Simulation summary

At the HSE06//r2SCAN+rVV10 level, initially bare monoclinic ZrO2(-111), after adsorbing 5.3 HBr per nm² (1.33 nm² cell) (remark: a rebuilt layer, which a real surface needn't reach) shows a vacuum-referenced VBM of the slab's upper half of -7.74 eV and a lowest unoccupied eigenvalue of the upper half of the slab, aligned to the vacuum level of -3.70 eV.
According to ωB97M-V/SMD//B3LYP-D4, the aqueous cleavage of the In-O bond of [In(OH)3-OSi(OH)3]⁻ (a cluster model of a silicate of In) by water (hydrolyzed in pure water, 3 more waters included explicitly) (remark: this method missed its lab check; the metal has fewer neighbors than in many solids, so may react far more easily than its film; the metal may hold too few waters; ωB97M-V's barriers on metals are below measured ones; forms with a further bridge, which can be much lower, were left out) has a gas-phase electronic energy term in the Gibbs free energy barrier ΔG‡ at 25 °C of 34.8 kJ/mol, an implicit solvation term in ΔG‡ (25 °C) of -4.7 kJ/mol, a ZPE correction to the activation free energy at 25 °C of -5.8 kJ/mol, a ΔH<sub>therm</sub> contribution to ΔG‡(25 °C) of -0.2 kJ/mol and a contribution of the entropy of activation to ΔG‡ at 25 °C (−TΔS‡) of -0.8 kJ/mol.
According to ωB97M-V/C-PCM//B3LYP-D4, the splitting of the silicon model compound Si(SiH<sub>3</sub>)F<sub>2</sub>-SiH<sub>3</sub> at the Si-Si bond by the F⁻ anion in water (with 3 extra explicit water molecules and 1 M etchant, via an associative route) (remark: this method missed its lab check; no saddle was found, so a constrained structure stands in for it) has a Gibbs free energy ΔG at 25 °C of the second transition state, in which the Si–Si bond breaks, referenced to infinitely separated reactants of 36.5 kJ/mol.
According to r2SCAN + T-matrix and Boltzmann transport, an Au<sub>i</sub> center in diamond-cubic germanium ([defect] = 1×10²⁰ cm⁻³, q = +1, ignoring scattering from mobile carriers) (remark: this method missed its lab check on dopants that give free carriers; rough, as an atom is too loosely held to be harmonic) has a κ<sub>lat</sub>(200 K) of 33.3 W m⁻¹ K⁻¹, a κ<sub>lat</sub>(400 K) of 20.7 W m⁻¹ K⁻¹ and a κ<sub>lat</sub>(600 K) of 15.3 W m⁻¹ K⁻¹.
According to CCSD(T)//ωB97X-D3(BJ), gas-phase FeBr(CO) fragmentation yielding FeBr and CO (remark: not checked against measurements; a ground state's spin is unsure) has a bond cleavage energy at 0 K of 1.62 eV.
According to r2SCAN+rVV10//rev-vdW-DF2, Al(Me-amd)I2 adsorbed on Al/Sc-terminated Al3Sc(111) (Me-amd: N,N'-dimethylacetamidinate) (remark: the same calculation in rev-vdW-DF2 missed its lab check; an adsorbate has partly split; some starts fell apart, so it may be short-lived) has a chemisorption or physisorption energy (negative if bound) of -2.07 eV and a formation energy relative to Al(s), CH<sub>4</sub>(g), NH<sub>3</sub>(g), HI(g) and H<sub>2</sub>(g) of -0.45 eV.
According to r²SCAN, a Zn atom (bonded to 4 O; 3.46 Å from the defect) at an O vacancy holding one H (charge +1; as H on metal; the missing O was bonded to 1 In, 2 Ga and 1 Zn; nearest metals Ga at 1.7 Å, In at 2.5 Å, Ga at 2.6 Å, Zn at 2.7 Å and Ga at 3.4 Å) in InGaZnO<sub>4</sub> in a low-density amorphous state at 5.53 g/cm³ (remark: such values missed their lab check; a learned potential made the glass) has a C_Q (e²qQ/h) of ⁶⁷Zn of 27.9 MHz and an electric-field-gradient (EFG) asymmetry η of 0.69.
At the HSE level, a vacancy of Al in θ-Al2O3 (space group C2/m) (charge +1, spin 1, on the Al site with 4 O at a mean 1.77 Å, about C1 symmetry, nucleus: O with 2 Al at 1.89 to 1.90 Å, with the most spin) (remark: the state is in doubt) shows an atomic p spin population ρ<sub>p</sub> (PAW sphere) of 0.713 electrons.
According to HSE, N on O's site in amorphous In-Ga oxide (In:Ga = 1:1) (at an O site originally bonded to Ga at 1.84 Å, Ga at 1.86 Å, In at 2.08 Å, Fermi level at the conduction band minimum, against ½N2 and ½O2) (remark: a learned potential made the glass; not checked against measurements, and a related check on crystals missed; one site in one model) has an energy required to form the defect in charge state +1 of 5.02 eV and an energy required to form the defect in charge state -1 of 4.16 eV.
At the r2SCAN+rVV10 level, a bilayer of MoSSe (S-Mo-Se from the bottom) on MoSe2 sliding from AbA BaB to AbA CbC stacking (sites lettered from the bottom, anions in capitals, strained to a common lattice) (remark: not checked against measurements) shows a unit cell length a of 3.267 Å, an equi-biaxial in-plane strain ε<sub>∥</sub> in MoSe<sub>2</sub> of -1.06 %, a biaxial strain of the MoSSe (S-Mo-Se from the bottom) layer of 0.98 %, a magnitude of the electrostatic potential step across a lone MoSSe layer on this lattice of 0.733 V, a change in the potential step ΔV = V(vacuum above) − V(vacuum below) of -17.2 mV and a half the magnitude of the change in 2D out-of-plane polarization on switching of 0.076 pC/m.
According to HSE06-D3(BJ)//r2SCAN+rVV10 with a ωB97M-V cluster correction, the etch step (*O)2Si(OH)2 + H2O(g) → (*O)Si(OH)3 + *OH (H2O breaking the Si-O back bond, with a neighbouring group of the surface as the proton's relay; once the site has reacted with 1 H2O) on amorphous SiO2 with 4.1 OH per nm² (at the Si that starts bonded to O at 1.62, O at 1.63, O at 1.63 and O at 1.64 Å, whose 1.64 Å bond breaks, 1.45 nm² cell) (remark: not checked against measurements; one patch of a glass that a learned potential made; one site of one small amorphous model; the surface is metastable, as it has a lower form) has an adsorption energy of the pre-reaction complex (negative if exothermic) of -0.73 eV and a reaction energy from separated reactants to product of -0.20 eV.
At the r2SCAN-D4/SMD//B3LYP-D4 level, the reaction in water of the OH⁻ anion with the silicon nitride model compound Si(NH<sub>2</sub>)F<sub>2</sub>-NHSiH<sub>3</sub> to break the Si–N bond (with 3 extra explicit water molecules and 1 M etchant, via an associative route) (remark: this method missed its lab check) shows a G(product complex) − G(separated reactants) at 25 °C of -64.7 kJ/mol.
At the r²SCAN level, charge-compensated Cd-doped tetragonal HfO<sub>2</sub> (P42/nmc) with Cd on 9.38% of cation sites and vacancies on 4.69% of O sites (zero external stress, random alloy modelled by one Hf<sub>29</sub>Cd<sub>3</sub>O<sub>61</sub> SQS) (remark: not checked against measurements; the tetragonal cell is distorted, and is tetragonal only on average) shows a one third of the trace of the optical dielectric tensor of 4.64.
According to LC-ωPBE-D3(BJ)/SMD//B3LYP-D4, the aqueous cleavage of the Si-H bond of Si(OSiH3)3-H (a cluster model of silicon's native oxide) by HF (3 further explicit waters, etchant at 1 mol/L, associative path) (remark: this method missed its lab check; the change with temperature is unreliable) has a per-bond log10 TST rate (rate in s⁻¹) for 1 M etchant at T = 80 °C of -1.4.
According to r2SCAN + spin-orbit coupling + Boltzmann transport with a constant relaxation time, Pd<sub>5</sub>B<sub>2</sub> (space group C2/c) (relaxed using the r2SCAN functional, b the shortest axis and a the longest) (remark: the same calculation in r2SCAN missed its lab check on Hall coefficients for a constant mean free path; a component's sign depends on the scattering that is assumed) has a directionally averaged low-field Hall coefficient R<sub>0</sub> at T = 295 K of 1.68 ×10⁻¹⁰ m³/C.
According to r2SCAN+rVV10, CoCp2 adsorbed on bare C54-TiSi2(001) (molecular adsorption, coverage 0.64 nm⁻²) (remark: partly dissociated, with a bond stretched by over 18%; the thin slab distorts; the surface is metastable, as it has a lower form) has a shortest bond from adsorbate Co to surface Ti of 2.54 Å, a shortest bond from adsorbate C to surface Ti of 2.33 Å, a shortest bond from adsorbate Co to surface Si of 2.17 Å, a shortest bond from adsorbate H to surface Ti of 2.07 Å, a largest Co-C bond length change upon adsorption of 2.151 Å and a largest change in carbon-carbon bond length on adsorption of 0.047 Å.
At the r²SCAN level, a freestanding 0.58-nm-diameter nanowire oriented along the [100] direction of ruthenium aluminide (space group Pm-3m) (Al<sub>3</sub>Ru<sub>3</sub> per period, 6 atoms in total) (remark: not checked against measurements; magnetic here, unlike the bulk, perhaps spuriously) shows an E − E<sub>bulk</sub> per atom at 0 K of 1.608 eV/atom and an effective surface energy γ<sub>eff</sub> at 0 K (excess energy per nominal area) of 2.83 J/m².
According to rev-vdW-DF2 on r2SCAN+rVV10 geometries, GeS<sub>2</sub> glass (for a set of 5 structural models, each with 102 atoms) (remark: a learned potential made the glass) has a calculated Γ-point bandgap (median, with band-tail states) of 1.31 eV.
At the r²SCAN level, CaF2 (space group Fm-3m) (fluorite-type structure, in shear on (111) along [11-2], other stresses relaxed) shows a relative change in shear-plane spacing at 1.4% shear strain of 0.0 %, a relative change in shear-plane spacing at 3.5% shear strain of 0.0 %, a relative change in shear-plane spacing at 7% shear strain of 0.1 %, a relative change in shear-plane spacing at 10.5% shear strain of 0.3 % and a relative change in shear-plane spacing at 14% shear strain of 0.5 %.
At the transition-state theory on rev-vdW-DF2//r2SCAN+rVV10 level, the reaction H(g) + CH3* → CH2* + H2(g) (abstraction by a radical) at a surface C atom on (111) surface of diamond covered with hydrogen except at the reaction site (neighbouring C atom carrying H, lateral cell area 0.88 nm²) (remark: r2SCAN+rVV10 missed its lab check on barriers) shows a log10 of the rate in s⁻¹ per unoccupied site for gas-phase reactant at 1 Torr crossing the barrier at 700 °C of 4.7, a log10 of the rate in s⁻¹ per unoccupied site for gas-phase reactant at 1 Torr crossing the barrier at 900 °C of 4.8 and a log10 of the rate in s⁻¹ per unoccupied site for gas-phase reactant at 1 Torr crossing the barrier at 1100 °C of 4.9.
According to r2SCAN+rVV10, the reaction C=C + HF → C(F)-CH of one molecule with one C=C bond in amorphous C<sub>96</sub>H<sub>54</sub> (a-C:H, [H] = 36 at.%) (at one 1.34 Å bond picked for a low transition state, with the attacked C bonded to 3 C, and the double bond's other C to 1 H and 2 C at angles of 116° and 128° to the bond) (remark: barely checked against measurements; the glass is a bond-switching model; probably about 0.2 eV too low, to judge by coupled cluster on molecules) has a reaction barrier measured from the free molecule and the empty glass of 0.49 eV and an activation barrier ΔE‡ referenced to the molecule's most stable precursor state at the bond of 0.92 eV.
According to r²SCAN, interstitial Cu (Cu<sub>i</sub>) diffusion in zinc-blende ZnS (path: the lowest for long-range travel, charge +1) (remark: not checked against measurements) has a diffusion energy barrier of 0.49 eV, an activation volume for migration (positive when the barrier increases with pressure) of -1.8 Å3, a rate of change of the diffusion barrier with equibiaxial tensile strain in the (001) plane, lowest value over orientations of 6 meV/%, a biaxial strain sensitivity of the activation energy for migration, (001) plane, tension positive, signed maximum over orientations of 9 meV/%, a lower limit over orientations of the slope of hopping barrier versus tensile strain, uniaxial loading along [110] of -1 meV/% and a maximum strain derivative of the migration barrier over orientations, uniaxial stress along [110] (tensile strain positive) of 10 meV/%.
At the DD-PBE0 level, N occupying the oxygen site in amorphous 5:1:3 In-Ga-Zn oxide (O site, original bond lengths Zn–O 1.99 Å, In–O 2.08 Å, Zn–O 2.12 Å, In–O 2.19 Å) (remark: a learned potential made the glass; not checked against measurements, and a related check on crystals missed; a single hole may be bound too weakly; one site in one model; may include the glass's own relaxation) shows a (+/0) defect level below the bottom of the conduction band of 0.74 eV, a (0/−) defect level below the bottom of the conduction band of 0.90 eV, a (+/0) defect level above the top of the valence band of 2.13 eV and a (0/−) defect level above the top of the valence band of 1.98 eV.
At the HSE level, V_O near the a-HfO<sub>2</sub>/a-InGaZnO<sub>4</sub> interface (5.7 Å into the amorphous HfO2 from interface 1, total charge +2, reaction: H in the O vacancy + H on a nearby anion → the vacancy + H2) (remark: one path at one site in one model; the reactants have a lower arrangement; not checked against measurements) shows an E<sub>a</sub>,fwd of 0.49 eV.